DFT results

Formula & Symmetry & System & Theory & Surface energy [J/m²] \\
\hline
hexagonal KAuTe & P6$_{3}$/mmc & (11$\bar{2}$2) facet & r²SCAN & 0.28 \\